With DFT-PBEsol, we obtain for grain boundary diffusion of C along the Σ5 (210)[001] symmetric tilt grain boundary in fcc Ag (remark: the same calculation in r2SCAN missed its lab check) an E(substitutional C) − E(most stable C state there) of 0.35 eV and a relative stability of the C interstitial (energy above the lowest-energy C state there) of 0.00 eV.